Calculated properties

compound; symmetry; case; theory; WF [eV]
orthorhombic Fe2Pd7(010) surface; Fmmm; 11.3 Å slab; DFT (PBEsol); 4.9
orthorhombic La2Cu2Ga(100) surface; Immm; 8.6 Å slab; r2SCAN+SOC; 3.1
tetragonal Y3ScIn4(110) surface; P4/mmm; 12.9 Å slab; DFT (PBEsol); 3.7
orthorhombic Mg3Pd3Ga2(001) surface; Cmcm; 13.1 Å slab; HSE06 hybrid DFT; 4.3
Hf2ZrIn3; -; (010)-oriented film, ~13 Å slab cut parallel to {110} of the tetragonal parent structure, with Ga occupying the outermost In sites; rMS-RPBEl; 3.6
Ti3Zn2O; -; (001)-oriented film, ca. 8 Å thick, in the ordered crystal's own setting, outermost Ti sites occupied by Zr; r2SCAN meta-GGA; 3.4
MoPt6Ni5; -; (001)-oriented film, ~11 Å slab cut parallel to {110} of the tetragonal parent structure, with Fe occupying the outermost Ni sites; DFT (PBEsol); 5.1
tetragonal YPd2Zn4(100) surface; P42/mnm; 11.0 Å slab; TASK; 3.7